Computed values

Compound  Space group  Case  Functional  Remark  Result
low-density amorphous InGaZnO₄ (5.24 g/cm³)  -  Zn atom (bonded to 4 O; 3.61 Å from the defect) at an O vacancy (charge 0; the missing O was bonded to 2 Ga and 1 Zn; nearest metals Ga at 1.7 Å, Ga at 1.8 Å, Zn at 1.9 Å, Zn at 2.9 Å and Zn at 3.6 Å)  LAK on r2SCAN geometries  such values missed their lab check; a learned potential made the glass; the sign means little, as η is near 1  ⁶⁷Zn NMR quadrupolar coupling parameter C_Q 14.4 MHz
free-standing (001) slab of polar orthorhombic (Pca21) HfO₂ with 6 cation layers  -  polar axis ∥ c, per 1×2 cell of 52 Å²: 2 OH⁻ on the positive face, 2 H⁺ on the negative face, 2 La-for-Hf substitutions, 1 O vacancy, with La in the surface cation layer at the negative end of the polarization  r2SCAN+rVV10  not checked against measurements; includes a lasting rearrangement of the host  energy of solution of lanthanum from hexagonal La₂O₃, forming monoclinic HfO₂ -0.883 eV per La
corundum (alumina)  -  point defect Si_Al, charge -1, C3 symmetry, atom: the defect's Si, with 3 O as neighbours  PBEsol at r2SCAN's lattice  -  Einstein wavenumber ν̃_E in the stiffest direction with the remaining atoms held fixed 533 cm-1
one Ga atom on free-standing monolayer 1T-HfSe2 with one Se vacancy in the upper face  -  -  rev-vdW-DF2 on r2SCAN+rVV10 geometries  the same calculation in r2SCAN+rVV10 missed its lab check  adsorption energy at the most stable site, relative to the isolated atom (positive = bound) 2.14 eV; saddle-point energy for permeation relative to the free atom 0.00 eV; energy relative to an adatom on the pristine sheet at its deepest site 0.11 eV; transition-state energy of through-layer migration, adatom on the pristine layer as reference 2.24 eV
V_O defect in amorphous Ga₂O₃  -  180-atom supercell, sample 6, EF at the CBM, referenced to ½O₂  r²SCAN  a learned potential made the glass; not checked against measurements; corrected for the glass's own relaxation  formation energy of the most favorable site in the +2 charge state 3.01 eV
amorphous In2O3  -  O atom (bonded to 3 In at 2.04 to 2.15 Å), defect-free, quenched sample 2  HSE06 on r2SCAN geometries  such values missed their lab check; a learned potential made the glass  ¹⁷O QCC (C_Q) 5.51 MHz
the gas-phase dissociation BH(NMe2)2⁺ → B(NMe2)2 + H⁺  -  -  ωB97M-V//ωB97X-D3(BJ)  not checked against measurements  dissociation energy at 0 K 10.30 eV
bixbyite yttrium oxide  -  F diffusing interstitially, path: the lowest for long-range travel, charge -1  PBEsol  a rival form or path lies close; not checked against measurements  lowest principal value of the migration dipole tensor, P_saddle − ⟨P_ground⟩ with the ground state averaged over its orientations (positive when it dilates the lattice) -2.1 eV; middle principal value of the elastic dipole difference between the transition state and the orientational average of the ground state, positive for expansion 2.5 eV; largest eigenvalue of ΔPij = Pij(saddle) − ⟨Pij(ground state)⟩ averaged over orientations (positive for lattice expansion) 7.4 eV
sinoite (disilicon dinitride oxide)  -  point defect Mg_Si  DD-RSH-CAM  -  E_ZPL (electron capture, initial charge -1) 5.12 eV; Franck–Condon relaxation energy on electron trapping by the -1 charge state 1.26 eV; avg. phonon energy (e⁻ capture at q = -1) 99 meV; Huang–Rhys factor (lower bound) for electron capture in the -1 charge state 12.8; configuration-coordinate crossing-point barrier for electron capture by the -1 charge state 2.93 eV; Eem (radiative e⁻ capture, initial charge -1) 3.85 eV
amorphous In-Ga-Zn-O (In:Ga:Zn = 2:1:3)  -  In atom (neighbours O at 1.99, 2.03, 2.10 and 2.13 Å; nearest metal Zn at 3.16 Å; 2.36 Å from the defect) at an O vacancy (charge +2; the missing O was bonded to 1 In, 1 Ga and 2 Zn; nearest metals Zn at 2.1 Å, Zn at 2.2 Å, In at 2.4 Å, Ga at 2.5 Å and In at 3.0 Å)  r²SCAN  not checked against measurements; a learned potential made the glass; without the cell's charged background, about 0.2 eV higher per unit of positive charge; with the core hole its sign may differ  initial-state In 1s core-level binding energy shift relative to the In average in the defect-free film 0.07 eV; initial-state In 1s core-level binding energy shift relative to the same atom in the defect-free structure 0.76 eV
conversion of HF and SiF₃(NH₂) to SiF₄ and NH₃ in an aqueous medium  -  1 M undissociated species in pure water, implicit solvent only  r2SCAN-D4/SMD//B3LYP-D4  checked against only a few measurements; the continuum hydrates HF too weakly  reaction Gibbs energy ΔrG at 25 °C -49.4 kJ/mol
bulk SiGe (F-43m) in which Sb substitutes for 6.25% of the Si (N_Sb = 1.5×10²¹ cm⁻³)  -  ordered alloy supercell, periodic charge-neutral doping, pristine r2SCAN lattice constants, SOC not included  LAK on r2SCAN geometries  not checked against measurements  band velocity at EF normalised to the undoped value after correction for band folding by the dopant array 1; fraction of spectral weight remaining in the unfolded band at the Fermi surface (FS) 92 %; Sb-projected weight of the band at EF 9.1 %; projected weight of the undoped band on the atom to be replaced, at the Fermi surface 3.0 %
Al(CH₃)₂ClI(ads) → Al(CH₃)₂Cl(ads) + I(ads) on Al-terminated θ-phase CuAl₂(001)  -  -  optB88-vdW//rev-vdW-DF2  this method puts whole depositions too far uphill  surface reaction energy ΔE, each adsorbate in its own cell -0.05 eV
c-boron phosphide  -  point defect Sb_B  r2SCAN with HSE06 band edges  an unsure finite-size correction  zero-phonon line for hole capture in charge state +1 1.09 eV; relaxation energy for hole capture in charge state +1 0.08 eV; full width at half maximum of the emission band at 300 K for hole capture at charge +1 0.15 eV
B20 CoSi(001)/F/B20 CoSi(001) junction with 7.8 F atoms/nm²  -  sequence from the lowest layer up, close-packed atomic rows parallel to each other  r²SCAN  an idealized interface  mean net atomic charge of interlayer F (Bader analysis) -0.89 e; minimum F-Si internuclear distance 1.60 Å; minimum F-Co internuclear distance 2.01 Å
NiSi (nickel monosilicide)  Pnma  aluminum–oxygen pair, where aluminum replaces silicon and oxygen is displaced from the center of a vacant nickel site,, structure type: MnP, supercell size: 96 sites  RPBE on rescaled r2SCAN geometries  not checked against measurements; may include binding to the vacancy beside O; only an order of magnitude, with no vibrational entropy  equilibrium log₁₀[c_pair/(c1 c2)] in dilute solution at 100 °C (c1 and c2 for unpaired atoms, all concentrations per host atom) 8.7; equilibrium log₁₀[c_pair/(c1 c2)] in dilute solution at 400 °C (c1 and c2 for unpaired atoms, all concentrations per host atom) 5.1
CsCl-type NiAl Σ75 (3 4̄ 0)/(2 1̄1 10) asymmetric grain boundary (θ = 52.2°) with Cl solute atoms  -  lowest-energy configuration found, 3.25 solute atoms/nm²  r2SCAN + Landauer transport  this method missed its lab check on pure metals' clean boundaries; the solute changed the boundary's structure; a lower structure may exist; may not be converged  excess specific resistance relative to the clean boundary 0.377 fΩ m²; areal resistance 1.10 fΩ m²; mean electron reflection probability for incidence from the (3 4̄ 0) grain 52.9 %; mean electron reflection probability for incidence from the (2 1̄1 10) grain 53.3 %; Landauer conductance per unit area 0.4832 ×10¹⁵ S/m²
adsorbed SiCl₃N(C(CH₃)(NCH(CH₃)₂))(CH(CH₃)₂) on the silicon-terminated (111) surface of NiSi₂  -  -  detailed balance with unit sticking on optB88-vdW//rev-vdW-DF2  the same calculation in rev-vdW-DF2 missed its lab check on binding energies; a lower, chelated state may have been missed  log10 of the thermal desorption rate constant k_des in s⁻¹ at 200 °C 12.0; log10 of the thermal desorption rate constant k_des in s⁻¹ at 300 °C 13.0; log10 of the thermal desorption rate constant k_des in s⁻¹ at 400 °C 13.7
HCOO(ads) → CO₂(ads) + H(ads) on the Ni(111) surface  -  -  harmonic transition-state theory on rev-vdW-DF2  this method missed its lab check on barriers  base-10 logarithm of the forward reaction rate constant in s⁻¹ at 200 °C 4.2; base-10 logarithm of the forward reaction rate constant in s⁻¹ at 300 °C 5.8; base-10 logarithm of the forward reaction rate constant in s⁻¹ at 400 °C 6.9; log10 kb (s⁻¹ per site, unit coverages) at 300 °C 4.0
bare monoclinic HfO2(-111)  -  one impact of a neutral 75 eV Ar atom, incident along the normal, aimed at a point 0.1 Å from the highest Hf atom, on a line that passes 1.69 Å from O at the top and 0.10 Å from Hf 0.9 Å below the top, slab at 0 K  r2SCAN molecular dynamics  not checked against measurements; the pseudopotentials make the closest collision's repulsion too high; one trajectory, not a mean  residual broken-bond count in the slab 0.00
ZnO (zinc oxide)  -  point defect Ni_Zn, energetically preferred configuration in each charge state  DD-r2SCAN  not checked against measurements  minimum principal component of the elastic dipole tensor for q = 0 (positive = expansive) -0.9 eV; intermediate principal elastic dipole component, charge 0 (sign convention: positive = expansive) -0.3 eV; P1 in the 0 charge state (elastic dipole principal values ordered P1 ≥ P2 ≥ P3, positive for dilatation of the crystal) 1.3 eV
the reactant complex of the gas-phase reaction Si(CH3)3(OCH3) + Si(O)(OSiH3)3 → Si(CH2)(CH3)2(OCH3) + Si(OH)(OSiH3)3  -  doublet; second reactant: a molecular model of a non-bridging oxygen, which is an Si-O radical; surface modeled: silica  ωB97M-V//ωB97X-D3(BJ)  not checked against measurements  ΔH(298 K) relative to separated reactants -42.4 kJ/mol
reaction Ir(CH2CHCH2)3(g) + AlH3(N(CH3)3)(g) → IrAl(s) + 11/2 C2H4(g) + HCN(g) + 2 H2(g)  -  -  r2SCAN+rVV10//rev-vdW-DF2  this method missed its lab check, putting depositions too far uphill  reaction energy (electronic) 1.18 eV; reaction free energy ΔG(T = 200 °C, pi = 1 bar for each gas) -4.06 eV; reaction free energy ΔG(T = 300 °C, pi = 1 bar for each gas) -5.03 eV; reaction free energy ΔG(T = 400 °C, pi = 1 bar for each gas) -6.01 eV
reaction of Si(OH)₃(OSiF(OH)₂) with HCl in water to yield SiFCl(OH)₂ and Si(OH)₄  -  1 M undissociated species in pure water, implicit solvent only  ωB97M-V/C-PCM//B3LYP-D4  checked against only a few measurements  reaction Gibbs energy ΔrG at 25 °C 25.6 kJ/mol
TaAl₃ (tantalum trialuminide)  I4/mmm  (1 0 0) surface plane, D022 structure, 15.3 Å slab, relaxed in the 1×1 cell, cut between atomic planes 1.92 Å apart, with Ta and Al outermost on both sides, for the Al atom 0.01 Å below the outermost atom  r²SCAN  -  out-of-plane displacement Δz from the bulk site (positive outward) 0.00 Å; in-plane shift Δr∥ from the bulk lattice site 0.00 Å; QTAIM atomic charge 0.41 e; shortest aluminum-tantalum distance 2.708 Å
CH₂CHCC(ads) → CHCHCC(ads) + H(ads) on the Mo(110) surface  -  -  RPBE//rev-vdW-DF2  not checked against measurements  surface reaction energy ΔE, each adsorbate in its own cell -0.28 eV
aqueous equilibrium [GaF4(H2O)2]⁻ + F⁻ ⇌ [GaF5]²⁻ + 2 H2O  -  -  DLPNO-CCSD(T)/CBS//B3LYP-D4 plus ωB97M-V/SMD solvation with no outer waters  the same calculation in ωB97M-V/SMD missed its lab check; the method's mean absolute error on like measurements is 9.5 log units  log10 of the association constant at 25 °C 14.1
amorphous indium-gallium oxide (1:1 In:Ga)  -  O atom (bonded to 1 In and 2 Ga; 3.51 Å from the defect) at an O vacancy (charge 0; the missing O was bonded to 2 In and 1 Ga; nearest metals Ga at 1.7 Å, In at 1.9 Å, In at 2.0 Å, Ga at 3.7 Å and In at 3.7 Å)  HSE06 on r2SCAN geometries  such values missed their lab check; a learned potential made the glass; the structure isn't a minimum in HSE06  ¹⁷O QCC (C_Q) 5.55 MHz
S substituting for Al at the metastable form of the coincidence interface of Al3Sc(111) with N-terminated wurtzite AlN(000-1)  -  areal solute density 1/1.16 nm⁻², commensurate 4:13 surface cells, θ = 13.9°, ε(AlN) = 3.2%, 3.2%  r²SCAN  this method missed its lab check; an idealized interface, with no sites tried inside the AlN; the clean interface may be only metastable; the fracture surfaces are metastable; the conductor would break within itself first  Rice-Wang change in work of separation per solute atom, solute on the Al₃Sc fracture surface (negative if embrittling) -1.13 eV; solute-induced change in the work of separation per unit area, with the solute left on the Al₃Sc fracture surface -0.16 J m-2
gaseous CF3COMe  -  name: 1,1,1-trifluoroacetone  binary-encounter-Bethe (BEB) theory on Hartree-Fock orbitals with an ωB97M-V threshold  not checked against measurements  total electron-impact ionization cross section at 12 eV 0.0796 Å²; total electron-impact ionization cross section at 15 eV 0.306 Å²; total electron-impact ionization cross section at 20 eV 1.25 Å²; total electron-impact ionization cross section at 30 eV 4.07 Å²; total electron-impact ionization cross section at 50 eV 7.36 Å²; total electron-impact ionization cross section at 70 eV 8.72 Å²
α-quartz SiO2(0001) with 9.7 geminal silanols per nm²  -  Cl atom (bonded to Ta; Cl-Ta 2.31 Å; one of 4 alike) of intact adsorbed TaCl5, coverage 0.70 per nm²  PBEsol ΔSCF on r2SCAN+rVV10 geometries  not checked against measurements  ΔBE(Cl 2p3/2) vs. Cl bonded to Ta at 2.27 Å in TaCl₅(g) -1.51 eV
amorphous indium-zinc oxide (1:1 In:Zn)  -  O atom (neighbours Zn at 2.07 Å (which has 4 O), In at 2.13 Å (5 O), In at 2.14 Å (5 O), In at 2.14 Å (5 O); 2.26 Å from the defect) at an O vacancy (charge +2; the missing O was bonded to 4 In; nearest metals In at 2.3 Å, In at 2.3 Å, In at 2.3 Å, In at 2.5 Å and In at 3.3 Å), broadening of 1 eV, energy axis shifted so the ZnO peak matches experiment  r2SCAN with a full core hole  not checked against measurements; a learned potential made the glass; the structure isn't a minimum in HSE06; includes a lasting rearrangement of the glass  cross section at the 1st of 2 maxima in the O K-edge NEXAFS spectrum 1.06 Mb; peak absorption cross section at the oxygen K edge (2nd peak out of 2) 0.71 Mb